First-principles data

We ran HSE on an adatom of Cl on free-standing monolayer MoS2 (2H) under 4% biaxial tension (remark: a charge is only barely stable) and found that its stable charge state at midgap Fermi level is 0.00 e, its highest thermodynamically stable charge state is 1 e and its minimum stable charge state is -1 e.